Calculated properties

According to ωB97M-V//ωB97X-D3(BJ), the gas-phase dissociation Zr(vinyl)(OMe)3⁺ → Zr(vinyl)(OMe)2 + OCH3⁺ (rearranged) (remark: not checked against measurements) has a reaction energy for dissociation at 0 K of 4.05 eV.
At the ωB97M-V//ωB97X-D3(BJ) level, the gas-phase dissociation Si(OMe)3(O2CH)⁺ → Si(OMe)2(O2CH) + OCH3⁺ (rearranged) (remark: not checked against measurements) shows a reaction energy for dissociation at 0 K of 2.50 eV.
At the ωB97M-V//ωB97X-D3(BJ) level, the gas-phase dissociation ZnMe(nBu)⁺ → ZnMe + nBu⁺ (rearranged) (remark: not checked against measurements) shows a reaction energy for dissociation at 0 K of 1.58 eV.
At the ωB97M-V//ωB97X-D3(BJ) level, the gas-phase dissociation Hmmp⁺ → mmp⁺ (rearranged) + H (parent molecule: 1-methoxy-2-methyl-2-propanol, mmp: 1-methoxy-2-methyl-2-propoxyl radical) (remark: not checked against measurements) shows a reaction energy for dissociation at 0 K of 1.22 eV.
At the ωB97M-V//ωB97X-D3(BJ) level, the gas-phase dissociation WCl2(OH)⁻ → WCl(OH) + Cl⁻ (remark: not checked against measurements; a ground state's spin is unsure) shows a reaction energy for dissociation at 0 K of 1.80 eV.
At the ωB97M-V//ωB97X-D3(BJ) level, the gas-phase dissociation AgCl(CNMe)⁻ → Ag(CNMe)⁻ (as loosely held pieces) + Cl (CNMe: methyl isocyanide) (remark: not checked against measurements) shows a reaction energy for dissociation at 0 K of 3.90 eV.
According to ωB97M-V//ωB97X-D3(BJ), the gas-phase dissociation BH3(OMe2)⁺ → BH3 + Me2O⁺ (remark: not checked against measurements) has a reaction energy for dissociation at 0 K of 1.60 eV.
At the ωB97M-V//ωB97X-D3(BJ) level, the gas-phase dissociation FCN⁻ → CN + F⁻ (parent molecule: cyanogen fluoride) (remark: not checked against measurements) shows a reaction energy for dissociation at 0 K of 2.54 eV.
According to ωB97M-V//ωB97X-D3(BJ), the gas-phase dissociation GaH(OH)2⁻ → Ga(OH)2⁻ + H (remark: not checked against measurements) has a reaction energy for dissociation at 0 K of 1.50 eV.
At the ωB97M-V//ωB97X-D3(BJ) level, the unimolecular decomposition SeH⁻ → Se⁻ + H in vacuum (remark: not checked against measurements) shows a reaction energy for dissociation at 0 K of 3.28 eV.
At the ωB97M-V//ωB97X-D3(BJ) level, the gas-phase dissociation InBr3(SMe2)⁻ → InBr3⁻ + Me2S (remark: not checked against measurements) shows a reaction energy for dissociation at 0 K of 0.30 eV.
At the ωB97M-V//ωB97X-D3(BJ) level, removal of one neutral oxygen atom from gaseous PtOBr2⁻ to leave PtBr2⁻ (remark: not checked against measurements) shows a reaction energy for dissociation at 0 K of 2.61 eV.
According to ωB97M-V//ωB97X-D3(BJ), the gas-phase dissociation Nb(OH)4⁺ → Nb(OH)3⁺ + OH (remark: not checked against measurements) has a reaction energy for dissociation at 0 K of 4.97 eV.
At the ωB97M-V//ωB97X-D3(BJ) level, the gas-phase dissociation Mo(PhEt)(CO)3⁺ → Mo(CO)3 + PhEt⁺ (PhEt: ethylbenzene) (remark: not checked against measurements) shows a reaction energy for dissociation at 0 K of 4.54 eV.
According to ωB97M-V//ωB97X-D3(BJ), the gas-phase dissociation SnMeCl⁻ → SnCl⁻ + CH3 (remark: not checked against measurements) has a reaction energy for dissociation at 0 K of 2.24 eV.
According to ωB97M-V//ωB97X-D3(BJ), Al(GeH3)Cl2⁺ → Cl⁺ + Al(GeH3)Cl in the gas phase (remark: not checked against measurements) has a reaction energy for dissociation at 0 K of 8.58 eV.